compound; space group; method; result
Cd3BO7P; Pna2_1; r2SCAN shifted to the HSE06 gap; "refractive index n_a at 589 nm 1.77; RI at 589 nm (along b) 1.81; refractive index along the c axis at 589 nm 1.80"
Sc5Gd3O12; Ia-3d; r²SCAN; "electron effective mass m_n* (density of states) 1.1 m_e; N_c at 300 K 2.8e+19 cm^-3; E(next same-spin CB) − E(lowest CB) 0.30 eV; effective mass of holes 15 m_e; valence-band density-of-states effective mass 13 m_e; valence-band effective DOS at 300 K 1.2e+21 cm^-3"